Computed values

Co3Nb3C in Fd-3m by r²SCAN → mean atomic volume 13.1 A^3/atom
fluorcaphite (SrCa4P3O12F) by r²SCAN → mean atomic volume 12.7 A^3/atom
Cu4Zr3Ge4 in Immm by r²SCAN → enthalpy of formation -0.52 eV/atom
Ba5Cr5O14 in P-3m1 by HSE06 → magnetic moment 0.00 Bohr magnetons per atom
LiCuF2 in R-3m by HSE06 → computed smallest direct band-gap energy Eg,dir 4.66 eV
MgCs2H4(001) in I4/mmm by r²SCAN → E_surf 0.08 J/m^2
spinel CuTi2S4 in Fd-3m, (310) surface by PBEsol → E_surf 0.71 J/m^2
HAsO3 (arsenenic acid) in P21/c by r2SCAN+rVV10 → ρ 3.55 g/cm³, decomposition energy ΔEd (compound minus competing phases) 35 meV/atom, E_coh per atom 3.97 eV/atom